Calculated properties

We ran r²SCAN on a (101)-oriented RhAsO₄ surface (I4₁md) (outermost layer O, subsurface RhO₂) and found that its work function is 6.67 eV. When a (110)-oriented Tl₃NbSe₄ surface (I-43m) (outermost layer half a plane of Tl, subsurface Se) is calculated with r2SCAN+rVV10, the surface energy is 0.26 J/m2. We ran r²SCAN on a dilute O substitutional on N (O_{N}) in CaGaN (P4/nmm) (remark: with a chemical potential of -1.25 eV for the replaced atom) and found that its heat of solution from its element is -4.92 eV. We ran HSE on the (010) surface of Sb4Se3S3 (Pmc21) (ending in S over Sb, Se, Se and Sb, from the bulk band edges) and found that its electron affinity is 4.74 eV.